Computed values

m-hafnium dioxide, C interstitial defect (C_i), ground-state configuration along the migration path by r2SCAN (remark: a rival form or path lies close; not checked against measurements) -> minimum principal component of the elastic dipole tensor, charge state +4, Fermi level at the valence band maximum (positive for expansion) 12.0 eV, intermediate principal double-force moment of the defect (elastic dipole, positive = expansive), charge +4, Fermi level at the top of the valence band 13.7 eV, largest principal value of the elastic dipole tensor in charge state +4 with the Fermi level at the VBM (positive for lattice expansion) 25.7 eV
diamond cubic Si [Fd-3m], C on Si's site next to In on Si's site, in its lowest form at each charge by r2SCAN -> minimum principal component of the elastic dipole tensor, charge state -1, Fermi level at the valence band maximum (positive for expansion) -8.4 eV, intermediate principal double-force moment of the defect (elastic dipole, positive = expansive), charge -1, Fermi level at the top of the valence band -8.4 eV, largest principal value of the elastic dipole tensor in charge state -1 with the Fermi level at the VBM (positive for lattice expansion) -6.0 eV
4H-SiC [P63mc], Ru on Si's site, in its lowest form at each charge by DD-r²SCAN (remark: not checked against measurements) -> minimum principal component of the elastic dipole tensor for q = 0 (positive = expansive) 7.5 eV, second-largest principal component of the elastic dipole tensor for charge state 0 (positive if the defect expands the lattice) 7.5 eV, highest principal component of the elastic dipole tensor, P_max (charge state 0, positive for expansion of the host) 7.8 eV
monoclinic ZrO2 [P21/c], Pt on Zr's site, in its lowest form at each charge by HSE06 (remark: the supercell may bias an open shell's anisotropy; not checked against measurements) -> minimum principal component of the elastic dipole tensor, charge state +1, Fermi level at the valence band maximum (positive for expansion) -9.9 eV, intermediate principal double-force moment of the defect (elastic dipole, positive = expansive), charge +1, Fermi level at the top of the valence band -0.8 eV, largest principal value of the elastic dipole tensor in charge state +1 with the Fermi level at the VBM (positive for lattice expansion) 9.0 eV
monoclinic gallia, Si replacing Ga (Si_Ga), ground-state structure at each charge state q by r2SCAN (remark: not checked against measurements) -> minimum principal component of the elastic dipole tensor, charge state +1, Fermi level at the valence band maximum (positive for expansion) -6.7 eV, intermediate principal double-force moment of the defect (elastic dipole, positive = expansive), charge +1, Fermi level at the top of the valence band -5.6 eV, largest principal value of the elastic dipole tensor in charge state +1 with the Fermi level at the VBM (positive for lattice expansion) -4.0 eV
gallium(III) nitride (GaN), O–vacancy defect pair (O_N–V_Ga), ground-state structure at each charge state q by r2SCAN (remark: the spin is unsure; not checked against measurements) -> minimum principal component of the elastic dipole tensor for q = 0 (positive = expansive) -0.4 eV, second-largest principal component of the elastic dipole tensor for charge state 0 (positive if the defect expands the lattice) 0.3 eV, highest principal component of the elastic dipole tensor, P_max (charge state 0, positive for expansion of the host) 5.2 eV
α-Al2O3 [R-3c], Hg on Al's site, in its lowest form at each charge by r2SCAN (remark: the supercell may bias an open shell's anisotropy; not checked against measurements) -> minimum principal component of the elastic dipole tensor for q = 0 (positive = expansive) 17.0 eV, second-largest principal component of the elastic dipole tensor for charge state 0 (positive if the defect expands the lattice) 20.4 eV, highest principal component of the elastic dipole tensor, P_max (charge state 0, positive for expansion of the host) 25.4 eV
zinc(II) oxide (ZnO), Mn interstitial defect (Mn_i), ground-state configuration along the migration path by PBEsol (remark: a rival form or path lies close; the supercell may bias an open shell's anisotropy; not checked against measurements) -> minimum principal component of the elastic dipole tensor, charge state +2, Fermi level at the valence band maximum (positive for expansion) 14.5 eV, intermediate principal double-force moment of the defect (elastic dipole, positive = expansive), charge +2, Fermi level at the top of the valence band 16.4 eV, largest principal value of the elastic dipole tensor in charge state +2 with the Fermi level at the VBM (positive for lattice expansion) 18.3 eV
diamond (carbon), nitrogen–vacancy centre (N_C–V_C), ground-state structure at each charge state q by DD-r²SCAN -> minimum principal component of the elastic dipole tensor for q = 0 (positive = expansive) -6.6 eV, second-largest principal component of the elastic dipole tensor for charge state 0 (positive if the defect expands the lattice) 0.4 eV, highest principal component of the elastic dipole tensor, P_max (charge state 0, positive for expansion of the host) 8.4 eV
cubic indium sesquioxide, Sc replacing In (Sc_In), ground-state structure at each charge state q by HSEsol (remark: not checked against measurements) -> minimum principal component of the elastic dipole tensor for q = 0 (positive = expansive) -3.1 eV, second-largest principal component of the elastic dipole tensor for charge state 0 (positive if the defect expands the lattice) -2.9 eV, highest principal component of the elastic dipole tensor, P_max (charge state 0, positive for expansion of the host) -2.8 eV
aluminium nitride (AlN), H interstitial defect (H_i), ground-state configuration along the migration path by HSE06 (remark: not checked against measurements) -> minimum principal component of the elastic dipole tensor, charge state -1, Fermi level at the valence band maximum (positive for expansion) 2.5 eV, intermediate principal double-force moment of the defect (elastic dipole, positive = expansive), charge -1, Fermi level at the top of the valence band 6.9 eV, largest principal value of the elastic dipole tensor in charge state -1 with the Fermi level at the VBM (positive for lattice expansion) 6.9 eV
indium gallium zinc oxide (InGaZnO4) [No. 10], Mg–O defect pair (Mg_Zn–O_i), ordered cation arrangement, most stable geometry at each charge q by DD-r²SCAN (remark: the pair may not be bound; not checked against measurements) -> minimum principal component of the elastic dipole tensor for q = 0 (positive = expansive) 6.0 eV, second-largest principal component of the elastic dipole tensor for charge state 0 (positive if the defect expands the lattice) 10.2 eV, highest principal component of the elastic dipole tensor, P_max (charge state 0, positive for expansion of the host) 13.6 eV